DFT results

Al at the Hf position complexed with a H interstitial defect in monoclinic hafnia in #14 (most stable geometry for each charge state) was studied in DFT-HSE06 (remark: not checked against measurements), where its formation energy relative to the unstrained crystal at -1.5% hydrostatic volume strain, defect charge 0 equals -40 meV, its formation energy relative to the unstrained crystal at +1.5% hydrostatic volume strain, defect charge 0 equals 39 meV, its change in defect formation energy at -2% biaxial strain in the (001) plane for charge state 0 equals -357 meV, its change in defect formation energy at +2% biaxial strain in the (001) plane for charge state 0 equals 179 meV, its strain-induced shift in formation energy for charge state q = 0, uniaxial stress along [100], ε = -1% equals -7 meV and its strain-induced shift in formation energy for charge state q = 0, uniaxial stress along [100], ε = +1% equals 9 meV. Pd at the Al position in alpha-aluminum oxide in #167 (most stable geometry for each charge state) was studied in DFT-HSE06 (remark: the supercell may bias an open shell's anisotropy; not checked against measurements), where its formation energy relative to the unstrained crystal at -1.5% hydrostatic volume strain, defect charge 0 equals 179 meV, its formation energy relative to the unstrained crystal at +1.5% hydrostatic volume strain, defect charge 0 equals -172 meV, its change in defect formation energy at -2% biaxial strain in the (001) plane for charge state 0 equals 373 meV, its change in defect formation energy at +2% biaxial strain in the (001) plane for charge state 0 equals -375 meV, its formation energy at -1% strain under [100] uniaxial stress relative to the unstrained crystal, charge state 0, energetically most favourable orientation equals 38 meV and its formation energy at +1% strain under [100] uniaxial stress relative to the unstrained crystal, charge state 0, energetically most favourable orientation equals -96 meV.